| Formula | Symmetry | Case | Functional | Near-Fermi-level density of states (DOS, window half-width ≈ 0.4 eV) [states/eV per atom] |
|---|---|---|---|---|
| Al4LaSc | Pmma, orthorhombic | Al-site Cd (site 1 of 3), 1 of 16 replaced | DFT-LDA | 0.617 |